Simulation summary

wurtzite Ga0.75Sc0.25N alloyed with B at 2.08% of the cation sites (stress-free, one Ga35Sc12BN48 SQS, most favourable unconstrained ferroelectric reversal path identified in a cell of 48 f.u.) was studied in HSE06 on r2SCAN+rVV10 geometries (remark: not checked against measurements), where its transition-state energy for polarization switching, relative to the initial polar state equals 78.3 meV per formula unit.

Within PBEsol, Ce-alloyed polar Pca2₁ Hf0.5Zr0.5O2 with Ce on 6.25% of cation sites ((111) film, +3% biaxial strain, Hf15Zr15Ce2O64 SQS cell, homogeneous polarization switching with polar and spacer layers interchanged) (remark: not checked against measurements) is found to have a transition-state energy for polarization switching, relative to the initial polar state of 50.0 meV per formula unit, a ΔE(reversed − initial), same dopant site occupancy of 0.4 meV per formula unit and a P_sp (half the switching charge along c) of 42.6 μC/cm2.

polar o-HfO2 co-doped on the cation sublattice with In (6.25%) and Ta (6.25%) (0 GPa, one Hf28In2Ta2O64 quasirandom supercell, spatially uniform +P to −P switching, cross-plane oxygen motion through Pbcm) was studied in r2SCAN (remark: not checked against measurements), where its transition-state energy for polarization switching, relative to the initial polar state equals 174.5 meV per formula unit, its ΔE(reversed − initial), same dopant site occupancy equals 0.8 meV per formula unit and its P_sp (half the switching charge along c) equals 69.8 μC/cm2.

Within HSE06 on r2SCAN+rVV10 geometries, wurtzite GaN alloyed with Gd at 16.7% of the cation sites ((0001) film, ε_xx = ε_yy = 0%, single SQS cell (Ga40Gd8N48), lowest unconstrained switching pathway found, 48 f.u. switched) (remark: not checked against measurements) is found to have a transition-state energy for polarization switching, relative to the initial polar state of 85.2 meV per formula unit.

Within PBEsol, polar orthorhombic (Pca21) Hf0.5Zr0.5O2 with Ca on 3.12% of the cation sites and compensating vacancies on 1.56% of the O sites ((001) film at -2% biaxial strain, one quasi-random Zr16Hf15CaO63 cell, uniform polarization reversal through the tetragonal structure) (remark: not checked against measurements) is found to have a transition-state energy for polarization switching, relative to the initial polar state of 47.5 meV per formula unit, a ΔE(reversed − initial), same dopant site occupancy of 19.7 meV per formula unit and a P_sp (half the switching charge along c) of 55.0 μC/cm2.

Within PBEsol, polar orthorhombic (Pca21) HfO2 with Ca on 3.12% of the cation sites and compensating vacancies on 1.56% of the O sites ((111) film at +1% biaxial strain, one quasi-random Hf31CaO63 cell, uniform polarization reversal with the polar and spacer layers swapping roles) (remark: not checked against measurements; another path to the same state is lower) is found to have a transition-state energy for polarization switching, relative to the initial polar state of 78.1 meV per formula unit.

Hf0.5Zr0.5O2 (polar orthorhombic, Pca2_1) co-doped with Al on 6.25% and Ge on 3.12% of cation sites, with charge-compensating vacancies on 1.56% of the O sublattice (unstressed, a single quasi-random Zr15Hf14Al2GeO63 supercell, uniform P reversal in which polar and spacer layers trade places) was studied in r2SCAN+rVV10 (remark: not checked against measurements), where its transition-state energy for polarization switching, relative to the initial polar state equals 28.6 meV per formula unit, its ΔE(reversed − initial), same dopant site occupancy equals 19.8 meV per formula unit and its P_sp (half the switching charge along c) equals 36.1 μC/cm2.

polar o-Hf0.5Zr0.5O2 co-doped on the cation sublattice with La (12.5%) and Nb (12.5%) (0 GPa, one Hf12Zr12La4Nb4O64 quasirandom supercell, spatially uniform +P to −P switching, cross-plane oxygen motion through Pbcm) was studied in HSE06 on r2SCAN+rVV10 geometries (remark: not checked against measurements), where its transition-state energy for polarization switching, relative to the initial polar state equals 134.3 meV per formula unit.

Within LDA, Ba-substituted polar orthorhombic HfO2 with Ba on 9.38% of cation sites and 4.69% of the O sites vacant to compensate it (0 GPa, one Hf29Ba3O61 quasirandom supercell, spatially uniform +P to −P switching, cross-plane oxygen motion through Pbcm) (remark: not checked against measurements; a more distorted form of the stress-free polar phase is lower; includes an atom's hop to another site) is found to have a transition-state energy for polarization switching, relative to the initial polar state of 102.3 meV per formula unit, a ΔE(reversed − initial), same dopant site occupancy of -55.7 meV per formula unit and a P_sp (half the switching charge along c) of 64.9 μC/cm2.

Within LDA, wurtzite GaN alloyed with La at 16.7% of the cation sites (Ga40La8N48 SQS (one configuration), (0001) film strained biaxially by +3%, homogeneous +P to -P or reverse switching through the layered hexagonal structure) (remark: not checked against measurements) is found to have a transition-state energy for polarization switching, relative to the initial polar state of 353.8 meV per formula unit, a ΔE(reversed − initial), same dopant site occupancy of 5.5 meV per formula unit and a P_sp (half the switching charge along c) of 110.0 μC/cm2.

polar o-phase ZrO2 with Ge replacing 6.25% of the cations plane by plane, in adjacent cation planes normal to its b axis (polarization flipped uniformly in a stress-free Zr30Ge2O64 cell, polar layers and nonpolar spacers trading roles) was studied in PBEsol (remark: not checked against measurements), where its transition-state energy for polarization switching, relative to the initial polar state equals 8.1 meV per formula unit, its ΔE(reversed − initial), same dopant site occupancy equals 0.0 meV per formula unit and its P_sp (half the switching charge along c) equals 44.2 μC/cm2.

Within r2SCAN, B-Lu co-doped wurtzite AlN with 8.33% B and 8.33% Lu on the cation sites (zero stress, single Al40B4Lu4N48 SQS, homogeneous polarization switching via the nonpolar h-BN-like phase) (remark: not checked against measurements) is found to have a transition-state energy for polarization switching, relative to the initial polar state of 269.0 meV per formula unit, a ΔE(reversed − initial), same dopant site occupancy of -11.2 meV per formula unit and a P_sp (half the switching charge along c) of 132.3 μC/cm2.

polar orthorhombic (Pca21) ZrO2 with Gd on 3.12% of the cation sites and Nb on 3.12% of the cation sites (stress-free, one quasi-random Zr30GdNbO64 cell, uniform polarization reversal with the polar and spacer layers swapping roles) was studied in r2SCAN+rVV10 (remark: not checked against measurements; the band's highest image may be no saddle; another path to the same state is lower), where its transition-state energy for polarization switching, relative to the initial polar state equals 102.0 meV per formula unit.

Ce-alloyed polar Pca2₁ Hf0.5Zr0.5O2 with Ce on 25% of cation sites (cell relaxed to zero stress, single Hf12Zr12Ce8O64 SQS, all units switched together via the tetragonal structure) was studied in LDA (remark: not checked against measurements), where its transition-state energy for polarization switching, relative to the initial polar state equals 5.0 meV per formula unit, its ΔE(reversed − initial), same dopant site occupancy equals -2.2 meV per formula unit and its P_sp (half the switching charge along c) equals 37.9 μC/cm2.

wurtzite AlN alloyed with In at 8.33% of the cation sites (Al44In4N48 SQS (one configuration), (0001) film strained biaxially by 0%, homogeneous +P to -P or reverse switching through the layered hexagonal structure) was studied in HSE06 on r2SCAN+rVV10 geometries (remark: not checked against measurements), where its transition-state energy for polarization switching, relative to the initial polar state equals 468.6 meV per formula unit.

Te-alloyed polar Pca2₁ Hf0.5Zr0.5O2 with Te on 12.5% of cation sites (cell relaxed to zero stress, single Hf14Zr14Te4O64 SQS, all units switched together via the tetragonal structure) was studied in PBEsol (remark: not checked against measurements; the tetragonal structure is distorted), where its transition-state energy for polarization switching, relative to the initial polar state equals 73.8 meV per formula unit, its ΔE(reversed − initial), same dopant site occupancy equals 1.7 meV per formula unit and its P_sp (half the switching charge along c) equals 45.2 μC/cm2.